DFT results

## ordered Hf<sub>0.5</sub>Zr<sub>0.5</sub>GeO<sub>4</sub> [C222]
HSE06 results
computed E<sub>gap</sub>: 4.42 eV

## ordered InAs<sub>0.5</sub>Sb<sub>0.5</sub> [P3m1], neutral Cu in an interstitial position, simulation box of 36 atoms
LDA results
computed HOMO-LUMO gap: 0.000 eV

## CuI [P4/nmm], isolated sheet, layer count 2
PBE+D3(BJ) results
orientationally averaged effective hole mass (harmonic average): 0.553 m₀

## Sn4GeSeTe4 [R3m], (11-20) surface, 6.5 Å film
PBEsol results
valence band maximum below the vacuum level: 4.50 eV